Computed values

alpha-AlF3 (R-3c), interstitial Ru by r2SCAN (remark: the guest may have taken a host atom's site) → distance between Ru and its nearest neighbor F in the +4 charge state 1.88 Å, distance between Ru and its nearest neighbor F in the +3 charge state 1.95 Å
substitutional Br at a site 1.2 Å below the Rh(110) surface, Br moves off-site on relaxation by rev-vdW-DF2 (remark: this method missed its lab check on pure metals) → Br_Rh defect formation energy with chemical potentials fixed by gas-phase HBr minus ½ H2 for Br and the elemental solid for Rh -0.66 eV, energy change on moving the impurity to this site from an equivalent site 5.2 Å below the surface -3.66 eV
InGaZnO4 quenched into the amorphous state at 270 K ps⁻¹, In atom (bonded to 6 O at 2.07 to 2.35 Å), defect-free, melt-quenched sample 6 by r2SCAN with semicore states (remark: such values missed their lab check, which had only other elements; a learned potential made the glass) → ¹¹⁵In quadrupolar coupling constant C_Q 306 MHz
SiC (P63mc), interstitial Li at the single Shockley stacking fault (3,1) on (0001), 4H polytype, Zhdanov numbers counted towards the Si face, charge +1 by PBEsol on rescaled r2SCAN geometries (VASP) (remark: not checked against measurements; uncertain by about 0.005 eV from the potential step across the fault) → ΔE_seg (most stable site in or adjacent to the polar fault vs. the side where the guest is lower in energy, < 0 if bound) 0.013 eV
ordered Hf0.5Zr0.5O2 (Pc, No. 7), W on the Hf site, N↑ − N↓ equivalent to 0 μB at q = +2 and 1 μB at q = +1 by DD-r2SCAN + one-dimensional multiphonon theory with HSE06 coupling (remark: from an extrapolated curve; other routes probably dominate; such values missed their lab check badly, and real capture can be far faster) → σ_n (direct multiphonon, 300 K, q = +2) 6.4e-24 cm²
bimolecular gas-phase exchange NbCl5 + Al(C2H5)3 → Nb(C2H5)Cl4 + Al(C2H5)2Cl by ωB97X-D3(BJ) → Nb–Cl bond distance (reacting bond, first reactant) 2.30 Å, Mayer bond order of the reacting Nb-Cl bond in the first reactant 1.13, Hirshfeld charge of Nb in the first reactant 0.74 e, bond distance d(Al–C) (reactant 2, reacting bond) 1.96 Å, Mayer bond order in reactant 2 of the Al–C bond involved in the reaction 1.03, q(Al) (Hirshfeld, second reactant) 0.57 e
wurtzite Al0.67Sc0.33N with 8.33% Si on the cation sublattice and 8.33% C on the anion sublattice, fully relaxed, single Al28Sc16Si4C4N44 SQS by r2SCAN (remark: the same calculation in r2SCAN+rVV10 missed its lab check) → k_t² 20.8 %
amorphous In-Ga-Zn-O (In:Ga:Zn = 4:1:1), O atom (bonded to 2 In, 1 Ga and 1 Zn at 1.89 to 2.40 Å), defect-free, melt-quenched sample 3 by LAK on r2SCAN geometries (remark: such values missed their lab check; a learned potential made the glass) → ¹⁷O C_Q 1.88 MHz
cleavage of the Si–H bond in SiH(SiH3)2-H (Si cluster model) by aqueous OH⁻, no further explicit waters, etchant at 1 mol/L, associative path by ωB97M-V/C-PCM//B3LYP-D4 (remark: this method missed its lab check; with so few waters the separated reactants lie too high, so the etchant seems too reactive) → Gibbs free energy of the reactant complex relative to the separated reactants at 25 °C 22.1 kJ/mol, ΔG‡(TS1) vs. separated reactants (Si–O formation, 25 °C) 21.6 kJ/mol, Gibbs free energy of the intermediate (adduct) relative to the separated reactants at 25 °C -51.2 kJ/mol, ΔG_TS2 (Si-H breaking + H transfer, T = 25 °C, relative to the free reactants) -12.6 kJ/mol, free energy of the product complex with respect to the isolated reactants at 25 °C -96.7 kJ/mol
reaction Mo((CH3)3CN)2(N(CH3)2)2* + H* → Mo((CH3)3CN)2(N(CH3)2)* + HN(CH3)2* on Mo(321) by harmonic transition-state theory on rev-vdW-DF2 (remark: this method missed its lab check on barriers; only an estimate, as no saddle converged) → log₁₀(k_1/s⁻¹), forward step, per site with θ = 1 for each adsorbed reactant, T = 200 °C -2.9, log₁₀(k_1/s⁻¹), forward step, per site with θ = 1 for each adsorbed reactant, T = 300 °C -0.3, log₁₀(k_1/s⁻¹), forward step, per site with θ = 1 for each adsorbed reactant, T = 400 °C 1.5, log10 of the site-normalized backward rate constant in s⁻¹ at unit coverages, 300 °C -12.0
the reaction SiHBr3* → SiHBr2* + Br* on Si-terminated tetragonal WSi2(112) by harmonic transition-state theory on RPBE//rev-vdW-DF2 (remark: the reactant is unbound in this method, so this means little) → lg(k_fwd/s⁻¹) at 200 °C 7.3, lg(k_fwd/s⁻¹) at 300 °C 8.2, lg(k_fwd/s⁻¹) at 400 °C 8.9
an isolated pair of neutral Mo and Au atoms, lowest electronic state found, head-on collision, by centre-of-mass energy by scalar-relativistic PBE0 (remark: not checked against measurements) → distance of closest approach at 1 eV 2.006 Å, distance of closest approach at 3 eV 1.903 Å, distance of closest approach at 10 eV 1.711 Å, distance of closest approach at 30 eV 1.479 Å, distance of closest approach at 100 eV 1.204 Å, distance of closest approach at 300 eV 0.969 Å
NiP3 (Im-3, No. 204) by RPBE//rev-vdW-DF2 (remark: not checked against measurements) → harmonic Gibbs free energy of formation at 200 °C from solid Ni and black phosphorus -0.293 eV/atom, harmonic Gibbs free energy of formation at 300 °C from solid Ni and black phosphorus -0.290 eV/atom, harmonic Gibbs free energy of formation at 400 °C from solid Ni and black phosphorus -0.287 eV/atom
amorphous In-Ga-Zn oxide (In:Ga:Zn = 1:4:1), Ga atom (bonded to 4 O; 3.69 Å from the defect) at an O vacancy (charge +2; the missing O was bonded to 3 Ga; nearest metals Ga at 1.8 Å, Ga at 2.1 Å, Ga at 2.3 Å, In at 2.8 Å and Ga at 3.3 Å) by r2SCAN (remark: not checked against measurements; a learned potential made the glass; includes a lasting rearrangement of the glass; without the cell's charged background, about 0.2 eV higher per unit of positive charge; with the core hole its sign may differ) → initial-state Ga 1s core-level binding energy shift relative to the Ga average in the defect-free film 0.03 eV, initial-state contribution to the Ga 1s binding energy shift, referenced to the same atom with no defect present 0.16 eV
MoC (P-6m2, No. 187), Cu diffusing by the vacancy mechanism, substituting for C, as a complex with a vacant C site by RPBE on r2SCAN geometries (remark: not checked against measurements; activation energies built on it missed their lab check) → migration barrier within the (001) plane 1.74 eV, upper bound on the barrier to 3D long-range migration, E_m 4.29 eV, highest transition-state energy among the impurity hops, referenced to the ground-state impurity–vacancy complex 0.56 eV
Si on In's site with added H near the interface of amorphous Al2O3 on bixbyite In2O3(001), 3.7 Å into the bixbyite In2O3 from interface 1 by HSE06 (remark: one site in one model; not checked against measurements) → energy released on capturing an isolated hydrogen atom from vacuum (E_F − E_V = 0 in bixbyite In2O3) 5.34 eV, binding energy relative to an isolated H atom with the Fermi level at midgap of bixbyite In2O3 (positive = bound) 4.04 eV, BE w.r.t. free H atom (positive = bound, E_F at bixbyite In2O3 CB edge) 2.74 eV
Pca2₁ ZrO2 with 3.12% Ba on cation sites, compensated by vacancies on 1.56% of O sites, (001) thin film, in-plane biaxial strain +1%, one Zr31BaO63 quasirandom supercell, homogeneous ferroelectric switching along the polar/spacer layer-exchange path by HSE06 on r2SCAN+rVV10 geometries (remark: not checked against measurements; may be too low, as this method's own top may lie elsewhere) → polarization switching barrier 16.5 meV per formula unit
cubic Y2O3 (Ia-3), vanadium (V, which isn't a vacancy) on Y's site, on the 24d site with 6 O neighbours at a mean 2.28 Å by DD-RSH-CAM (remark: this charge state isn't settled) → distance between V and its nearest neighbor O in the +3 charge state 1.72 Å, V dopant offset from the lattice site at q = +3 0.23 Å
Mo adatom on Al/Mo-terminated A15 Mo3Al(100), bulk-truncated surface, most stable termination by PBEsol + transition-state theory with r2SCAN vibrations (remark: the same calculation in r2SCAN missed its lab check on pure metals' adatoms; a lower path may exist; this ideal face wouldn't be stable in equilibrium) → log10 of the defect diffusion coefficient in cm²/s at 300 °C along the slower of two orthogonal surface directions -23.1, log10 of the surface mass-transport diffusivity δD (cm³/s) at 100 °C along the slower of two perpendicular surface axes of the stoichiometric crystal -51.8, log10 of the surface mass-transport diffusivity δD (cm³/s) at 300 °C along the slower of two perpendicular surface axes of the stoichiometric crystal -37.2, log10 of the surface mass-transport diffusivity δD (cm³/s) at 400 °C along the slower of two perpendicular surface axes of the stoichiometric crystal -33.2
gaseous 4-methylamino-3-penten-2-one (Hacnac), C atom (bonded to N and 2 C), isolated molecule by r2SCAN+rVV10 → C-N bond distance 1.34 Å, min. C-C bond distance 1.38 Å, longest C-C bond distance 1.49 Å
H-terminated diamond(111) (one H per surface C atom), band of the C-H stretch of CH bonded to three C (5 modes per cell) at the reacting site before the step C-H* + MoO2Cl2 → C-MoO2Cl* + HCl, A_cell = 0.9 nm² by PBEsol (remark: not checked against measurements; rough, from few k-points) → IR intensity per cell summed over both in-plane directions 0.0 km/mol
gaseous TiF2(NMe2)2⁻, doublet, anion of: bis(dimethylamido)difluorotitanium by ωB97X-D3(BJ) → distance from the titanium centre to a ligand fluorine atom 1.883 Å, distance from the titanium centre to a ligand nitrogen atom 1.976 Å, ∠F–Ti–F 114 °, θ_min(F–Ti–N) 109 °, ∠(F–Ti–N)_max 111 °, ∠N–Ti–N 103 °
Si(100)-(2×1) slab with one OH at the same end of every dimer in a row and one H at the opposite end, surface Si atom (bonded to H and 3 Si; 1.5 Å below the surface's top heavy atom; one of 4 alike) by HSE06 ΔSCF on r2SCAN+rVV10 geometries → Si 2p3/2 photoelectron peak position on a vacuum-referenced binding-energy scale calibrated with one experimental line 103.87 eV, Si 2p3/2 chemical shift referenced to the substrate's own Si 2p3/2 line 0.19 eV
amorphous In-Ga-Zn-O (In:Ga:Zn = 10:1:1), O atom (bonded to 3 In; 3.57 Å from the defect) at an O vacancy (charge 0; the missing O was bonded to 2 In and 1 Ga; nearest metals Ga at 1.8 Å, In at 2.1 Å, In at 2.6 Å, In at 3.1 Å and In at 3.2 Å) by HSE06 on r2SCAN geometries (remark: such values missed their lab check; a learned potential made the glass; it may ionize in a larger cell) → ¹⁷O C_Q 4.94 MHz
the gas-phase reaction AsBr → As + Br by a collision-limit estimate on r2SCAN-D4//PBE0-D3(BJ) (remark: not checked against measurements) → upper limit of log10 k∞ (k∞ in s⁻¹) at 200 °C -15.4, upper limit of log10 k∞ (k∞ in s⁻¹) at 300 °C -10.2, upper limit of log10 k∞ (k∞ in s⁻¹) at 400 °C -6.6
interstitial H near the interface of nitrided SiO2 on the polar faces of 4H-SiC, 1.2 Å into the amorphous SiO2 from interface 2, the C face, (000-1), of 4H-SiC against nitrided SiO2, bonded to 1 N at charge +1, bonded to 1 C at charge -1 by HSE06 (remark: one site in one model) → net spin magnetic moment in charge state -1 0.00 μB, shortest bond length of the H atom, to C, charge state -1 1.092 Å, q_IAO(H), charge state -1 0.20 e
bare W(110) surface, reaction [S]* + Si2Cl6 → Cl* + [S]Si(SiCl3)Cl2* at a full inhibitor layer of butanethiol (bound by BuSH → C4H9* + S* + ½ H2; 2.7 per nm²), slab cell with a surface area of 1.48 nm² by rev-vdW-DF2//r2SCAN+rVV10 (remark: not checked against measurements) → reaction energy before product desorption, relative to the separated reactants -0.08 eV
gas-phase reaction e + SnHBr3 → SnBr3 + H⁺ + 2e by PBE0-D3(BJ)//ωB97X-D3(BJ) (remark: not checked against measurements) → thermochemical threshold E_th(0 K) 16.30 eV
H2SO4-facilitated water attack on cluster-modeled SiO2 (SiF3-OSiH3) with Si-O bond rupture in an aqueous medium, associative reaction path, 1 M etchant as a preformed complex, 3 added explicit waters by ωB97M-V/SMD//B3LYP-D4 (remark: this method missed its lab check) → Δ‡G at 25 °C (greatest increase from the reactants or any preceding local minimum) 45.8 kJ/mol, log10 of the reaction rate per bond in 1/s from the Eyring equation at 25 °C with the preassociated etchant complex at 1 M 4.8
single W adatom on freestanding graphene with a six-atom vacancy where one complete ring is removed by r2SCAN+rVV10 (remark: this method missed its lab check) → maximum binding energy over all sites, relative to the free atom (positive = bound) 8.79 eV, energy relative to bulk W at its deepest site -0.43 eV, energy at the global minimum site vs. adatom on the pristine sheet -8.19 eV
5-layer stack of MoS2 in AbA BcB CbC AcA CbC stacking, stacking notation starts at the bottom, capitals mark anions by LDA (remark: not checked against measurements) → vertical distance between the adjacent surface atomic planes of layers 1 and 2, counted from the bottom 2.893 Å, vertical distance between the adjacent surface atomic planes of layers 2 and 3, counted from the bottom 2.926 Å, vertical distance between the adjacent surface atomic planes of layers 3 and 4, counted from the bottom 2.898 Å, vertical distance between the adjacent surface atomic planes of layers 4 and 5, counted from the bottom 2.895 Å
amorphous InGaZn4O7 with an amorphous Al2O3 overlayer, added N atom (bonded to 2 Al at 1.84 to 1.94 Å, 1 Ga at 1.97 Å and 1 Zn at 2.00 Å; 1.2 Å into the amorphous Al2O3 from the interface) at an O vacancy with 2 N in place of 2 O beside it (charge +3; spin moment 1 μB; 1.3 Å into the amorphous Al2O3 from the interface) in a stack by HSE06 (remark: one small model of the interface; includes a wider rearrangement of the stack; atoms move off their sites) → q_N (IAO, ground state) -1.15 e